Computed values

α-quartz germanium(IV) oxide by AM05 (remark: doubtful: it includes the strain energy of another functional's geometry) -> energy relative to the P41212 structure 0.45 meV/atom
α-quartz SiO2 (P3221) by vdW-DF-C09 -> energy relative to the P41212 structure -19.39 meV/atom